Calculated properties

Formula  Space group  Case  Theory  Remark  Result
the gas-phase reaction SiEtCl3 → SiCl3 + Et  -  -  a collision-limit estimate on CCSD(T)//PBE0-D3(BJ)  not checked against measurements  log10 of the upper-bound first-order rate constant (s⁻¹) in the high-pressure limit at 200 °C -22.1; log10 of the upper-bound first-order rate constant (s⁻¹) in the high-pressure limit at 300 °C -14.8; log10 of the upper-bound first-order rate constant (s⁻¹) in the high-pressure limit at 400 °C -9.7
bare ruthenium(0001)  -  reaction [C5H14NSi]* + Ru(acac)2(CO)2 → acac* + [C5H14NSi]Ru(acac)(CO)2* (Ru(acac)2(CO)2 = bis(acetylacetonato)dicarbonylruthenium) at a full inhibitor layer of (dimethylamino)trimethylsilane (bound by SiMe3(NMe2) → SiC5H14N* + ½ H2; 1.9 per nm²), 1.57 nm² cell  optB88-vdW//r²SCAN+rVV10  not checked against measurements; from a constrained structure, not a true saddle  transition-state energy relative to the separated reactants 3.19 eV; Ea from the adsorbed state 4.26 eV
gas-phase oxidative addition MoCp(CO)(NO) + HCl → MoHCpCl(CO)(NO)  -  -  ωB97X-D3(BJ) (ωB97X-V for some structures)  -  ΔS_rxn at 298 K and 1 bar -148.6 J/(mol K); zero-point energy correction to the reaction enthalpy 9.9 kJ mol⁻¹
hydrogenated amorphous silicon carbon nitride (SiCN:H) with 21 at.% H (model composition Si46N32C26H28)  -  one CO2 molecule, at one cell's bottleneck, centred 1.41 Å from the nearest atom of the undisturbed glass, closest contact C to H 1.91 Å, at the transition state  r²SCAN+rVV10  the glass is a bond-switching model; for the intact gas, which may also react with the glass; the gas reacts beyond the saddle  largest harmonic wavenumber of the guest species with the host immobilized 2360 cm⁻¹; harmonic vibrational frequency of the guest's 2nd highest mode with the glass atoms frozen 1310 cm⁻¹; rigid-host harmonic frequency ω of guest mode 3 (in descending order of frequency) 530 cm⁻¹; harmonic wavenumber ν̃ of the 4th highest guest mode in a rigid glass matrix 470 cm⁻¹; harmonic wavenumber ν̃ of the 5th highest guest mode in a rigid glass matrix 340 cm⁻¹; harmonic wavenumber ν̃ of the 6th highest guest mode in a rigid glass matrix 330 cm⁻¹
4H-SiC  No. 186  (As_Si + V_C) complex, 4H polytype, charge +2, spin 1/2, on the hexagonal site of C and the hexagonal site of Si, about C3v symmetry, nucleus: Si with 4 C at 1.87 to 1.90 Å, 3.15 Å from the atom with the most spin, mean of 3 alike  HSE06  the isotropic part lacks core polarization  eigenvalue of A(²⁹Si) closest to zero -8.67 MHz; ²⁹Si hyperfine parameter A2 (principal values ordered by magnitude) -8.99 MHz; ²⁹Si HF tensor principal value Aii (largest in magnitude) -14.6 MHz
Al-doped monoclinic ZrO2 (P21/c) with Al on 6.25% of cation sites and charge-compensating vacancies on 1.56% of O sites  -  clamped to the polar phase's (001) plane at -1% biaxial strain, in its own lowest orientation, one quasi-random Zr30Al2O63 cell  r2SCAN  not checked against measurements  calculated band-gap energy (counting any defect levels) 4.1 eV
t-phase Hf0.5Zr0.5O2 (space group P42/nmc) with 6.25 cation% Sc and 6.25 cation% Ta  -  stress-free, one quasi-random Hf14Zr14Sc2Ta2O64 cell  r2SCAN  not checked against measurements  average high-frequency dielectric constant ε∞ 4.93
Ni(iPr-amd)2 adsorbed on Al/Ni-terminated NiAl(110)  -  iPr-amd: N,N'-diisopropylacetamidinate  r²SCAN+rVV10//rev-vdW-DF2  the same calculation in rev-vdW-DF2 missed its lab check  energy of adsorption (negative = exothermic) -2.23 eV; ΔEf [Ni(s), CH4(g), NH3(g), H2(g) reference] 14.61 eV
monoclinic P21/c HfO2 doped with 6.25% Ti on the cation sites  -  clamped to the polar phase's (001) plane at -3% biaxial strain, in its own lowest orientation, one quasi-random Hf30Ti2O64 cell  HSE06 on r²SCAN+rVV10 geometries  not checked against measurements  energy relative to the polar orthorhombic Pca2_1 film -65.3 meV per formula unit
reactant complex of the gas-phase ligand exchange Ni(CH2CHCH2)Cp + AlI3 → NiCpI + Al(CH2CHCH2)I2  -  singlet  ωB97X-D3(BJ)  -  Ni–C distance (bond broken in the reaction) 1.93 angstrom; MBO(Ni–C) for the bond broken during the reaction 1.79; Al–I distance (bond broken in the reaction) 2.47 angstrom; MBO(Al–I) for the bond broken during the reaction 1.15; distance between the Ni and I atoms that become bonded in the reaction 5.01 angstrom; Mayer bond order of the new Ni–I bond made by the reaction 0.00
hydroxylated α-Al2O3 (0001) facet with bridge-bonded OH at a surface concentration of 15.3/nm²  -  C atom (in C13H17HfO; bonded to 3 C and Hf) of the adsorbed product of the step O-H* + Hf(MeCp)2Me(OMe) → O-Hf(MeCp)2(OMe)* + CH4, coverage 0.73 per nm²  PBEsol ΔSCF on r²SCAN+rVV10 geometries  not checked against measurements; the product may have lower forms  core-level C 1s binding-energy shift (relative to C bonded to 3 C and Hf in gaseous Hf(MeCp)2Me(OMe)) -1.44 eV
disordered RuO2 layer on Ru(0001), with 3.8 OH per nm² (a model of ruthenium's native oxide) versus amorphous SiO2 with 4.1 OH per nm²  -  initial uptake of WF6 with no inhibitor, precursor at 10 Pa  transition-state theory on r²SCAN+rVV10 (no better than guessing on published processes)  this method missed its lab check on sticking probabilities; first steps on ideal surfaces, not a film's selectivity; one patch of a glass that a learned potential made; the limits are for a further step that takes 1 s or no time; the slab has a lower form; this approach missed its lab check on selectivity; uptake on oxidised Ru may be too low  lower bound of log10 of the oxidized-Ru-to-SiO2 uptake-rate ratio at 250 °C 3.3; lower bound of log10 of the oxidized-Ru-to-SiO2 uptake-rate ratio at 400 °C 1.8; lower bound of log10 of the oxidized-Ru-to-SiO2 uptake-rate ratio at 550 °C 1.7; upper bound of the log10 uptake-rate ratio of oxidised Ru to SiO2 at 250 °C 4.8; upper bound of the log10 uptake-rate ratio of oxidised Ru to SiO2 at 400 °C 4.5; upper bound of the log10 uptake-rate ratio of oxidised Ru to SiO2 at 550 °C 4.0
gaseous AlH3(thf)  -  name: trihydrido(tetrahydrofuran)aluminium  binary-encounter-Bethe (BEB) theory on Hartree-Fock orbitals with an ωB97M-V threshold  not checked against measurements  σ_max (total electron-impact ionization) 15.1 Å²; electron energy at the ionization cross section maximum 72 eV
C  Fd-3m  interstitial Ni  r2SCAN  a lower state may be missing  unpaired electron number in the q = +1 state 1; unpaired electron number in the q = 0 state 0.0; Ni site-projected magnetic moment inside the PAW augmentation sphere, defect charge +1 0.30 μB
Ir(111)-(2×2) with 0.25 ML of O in fcc sites  -  reacted CH2 (split into CH (on Ir and O) and H (on Ir)), coverage 0.98 per nm²  r²SCAN on r²SCAN+rVV10 geometries  other products may be lower  electron work function (EWF) with adsorbate 5.52 eV
the reaction Ti(N(CH3)2)4* → Ti(N(CH3)2)3* + N(CH3)2* on Al-terminated Al3Ti(110)  -  -  rev-vdW-DF2  this method puts whole depositions too far uphill  reaction energy with each species adsorbed separately -1.34 eV
NH2/NH-terminated amorphous Si3N4 (4.3 NH2/nm², 4.3 NH/nm²)  -  MoO2Cl2 adsorbed on a full inhibitor layer of CF3COOH (bound by CF3COOH + NH2* → C2O2F3* + NH3; 3.4 per nm²), 1.16 nm² cell, gas at 10 Pa  transition-state theory on rev-vdW-DF2//r²SCAN+rVV10  not checked against measurements; one patch of a glass that a learned potential made; the slab has a lower form; with estimated vibrations  log10(θ) at adsorption-desorption equilibrium for the intact molecule, 400 °C, reactions ignored -9.7
t-phase HfO2 (space group P42/nmc) with 6.25 cation% Y and 6.25 cation% Nb  -  stress-free, one quasi-random Hf28Y2Nb2O64 cell  r²SCAN+rVV10  not checked against measurements; the tetragonal cell is distorted, and is tetragonal only on average; the cell is held, and may deform if free  average high-frequency dielectric constant ε∞ 4.79
monoclinic HfO2  No. 14  vanadium-on-Hf substitution, net spin 1 μB at charge 0 and 2 μB at charge -1  r2SCAN  the host also self-traps holes; such energies were too low in their lab check  photon energy of vertical emission on hole capture at charge -1, if radiative 1.13 eV; E_opt (vertical), hole photoionization to the valence band from charge 0 3.12 eV
InGaZnO4 in a low-density amorphous state at 5.24 g/cm³  -  Zn atom (bonded to 3 O; 3.58 Å from the defect) at interstitial H (charge -1; as a hydroxyl; nearest metals Ga at 2.5 Å, Ga at 2.7 Å, In at 2.7 Å, Ga at 3.3 Å and Zn at 3.3 Å)  r2SCAN  not checked against measurements; a learned potential made the glass; metals trap two of the electrons, and in HSE06 such forms are almost never as stable as charge +1; includes a lasting rearrangement of the glass; without the cell's charged background, about 0.2 eV higher per unit of positive charge; with the core hole its sign may differ  Zn 1s BE shift (initial state only) vs. mean Zn BE of the defect-free film 0.63 eV; initial-state ΔBE(Zn 1s) vs. the same atom without the defect -0.16 eV
bare molybdenum(110)  -  dicarbonyl(methylcyclopentadienyl)(nitrosyl)molybdenum adsorbed, 1.12 nm² cell  r²SCAN+rVV10  the adsorbed molecule has a nearly broken bond  shortest N–Mo distance between the molecule and the surface (N in the molecule, Mo in the surface) 2.09 angstrom; shortest C–Mo distance between the molecule and the surface (C in the molecule, Mo in the surface) 2.18 angstrom; shortest O–Mo distance between the molecule and the surface (O in the molecule, Mo in the surface) 2.08 angstrom; relative lengthening of the molecule's most elongated N-O bond upon adsorption 24 %; Bader charge of the adsorbate -2.99 e
single Sc atom on free-standing graphene with a six-atom vacancy (one ring removed) whose 6 edge atoms are each terminated by one H  -  -  r²SCAN+rVV10  not checked against measurements  energy barrier for passing through the monolayer from the landing site 0.99 eV
tungstenite (WS2)  No. 194  Ag_i defect  r²SCAN+rVV10  the spin is unsure; a lower state may be missing  unpaired electron number in the q = +1 state 0.0; unpaired electron number in the q = 0 state 1; Ag site-projected magnetic moment inside the PAW augmentation sphere, defect charge 0 0.07 μB
amorphous oxide of In and Zn in the atomic ratio 1:3  -  Zn atom (bonded to 4 O; 2.35 Å from the defect) at interstitial H (charge -1; as a hydroxyl; nearest metals Zn at 2.4 Å, In at 2.5 Å, Zn at 2.6 Å, In at 2.6 Å and Zn at 2.8 Å)  HSE06 on r²SCAN geometries  such values missed their lab check; a learned potential made the glass; metals trap two of the electrons, and in HSE06 such forms are almost never as stable as charge +1; includes a lasting rearrangement of the glass  ⁶⁷Zn C_Q -18.0 MHz